Simulation summary

According to LAK, FrCrSe2 (R-3m, #166) has a theoretical electronic band gap of 1.24 eV.